T2-Ta5B2Si (I4/mcm), neutral Ta vacancy (4-fold site), 32-atom cell, from the pure elements
functional: DFT-HSE06
remark: doubtful: it includes the strain energy of another functional's geometry
formation energy: 3.25 eV

ordered In0.25Ga0.75As0.75P0.25 (Cm)
functional: PET-OMat-S (machine-learned potential)
V/N: 24.5 Å³/atom